Simulation summary

| Compound | Symmetry | System | Functional | Remark | Formation energy [eV per atom] | measured |
|---|---|---|---|---|---|---|
| Zr3Au2 | I4/mmm | - | PET-MAD-S 1.6 (machine-learned potential) | - | -0.44 | - |
| ZrScGa4 | P6/mmm | - | RPA@r2SCAN | - | -0.54 | - |
| Ti3MoRu3Co | P4mm | - | r²SCAN | doubtful | -0.53 | - |
| MgPb3SnTe5 | R-3m | ordering with R3m symmetry, 14% of pairs unlike | GAM | doubtful: it includes the strain energy of another functional's geometry | -0.22 | - |
| LiOsCl6 | R-3 | - | r²SCAN | - | -0.94 | - |
| Cs2InCrI6 | Fm-3m | - | GGA-PBEsol | not the ground state | -1.05 | - |
| SrCu2GeSe4 | I-42m | - | GGA-PBEsol | - | -0.63 | - |
| MnAu4Mg3 | I4/mmm | - | r²SCAN | - | -0.55 | - |
| Ir4Al5 | P-1 | - | BEEF-vdW | - | -0.65 | - |
| ZrVNi2Ge4 | P4mm | - | GGA-PBEsol | - | -0.46 | - |
| Ti2NbMoCo4Al4 | Cm | - | SevenNet-l3i5 (machine-learned potential) | - | -0.40 | - |
| LiSc2RuO6 | C2/m | - | SevenNet-l3i5 (machine-learned potential) | - | -2.31 | - |
| Au2Al | P63/mmc | - | GGA-PBEsol | - | -0.30 | Au2Al (γ): formation enthalpy -104.7 kJ/mol |
| PbBiPO6 | P312 | - | GGA-PBEsol | - | -1.41 | - |
| La2FeIr4Si3 | P-4m2 | - | PET-OMat-S (machine-learned potential) | not the ground state | -0.89 | - |
| Mg3CdHf4Pt6 | Pm | - | MS1 | doubtful: it includes the strain energy of another functional's geometry | -0.89 | - |